First-principles data

Pt2Ag3 (R-3m) by optB88-vdW → calculated band gap E_g 0.00 eV